Simulation summary

CaMgBiI in R-3m by PET-OMat-S+D3(BJ) (machine-learned potential) -> arithmetic mean of the Voigt and Reuss shear moduli 12.75 GPa, isotropic Young's modulus in the Voigt–Reuss–Hill (VRH) scheme 32.21 GPa, elastic modulus C11 52.65 GPa, elastic modulus C12 20.59 GPa, elastic modulus C13 12.13 GPa, elastic modulus C33 25.67 GPa
Ca2RhCuGa in Imm2, at 1.5 GPa by PET-OMat-S (machine-learned potential) (remark: without LO-TO splitting) -> ω_max(Γ) 225 cm⁻¹